Calculated properties

LaH2Br in R-3m, under 4.5 GPa | r2SCAN+D3(BJ)-ATM | volume: 16.9 Å³ per atom
yttrium indium gallium nitride (YIn2GaN4) in Pmm2 | PET-OMAD-S (machine-learned potential) | volume: 14.9 Å³ per atom
Sc-Pd-Ni compound ScPdNi4 in F-43m, ε_[110] = +1.5%, uniaxial | SevenNet-0 (machine-learned potential) | volume: 13.0 Å³ per atom
Sn2Ge4Se2Te3S in Cm | MACE-MPA-0 (machine-learned potential) | volume: 27.5 Å³ per atom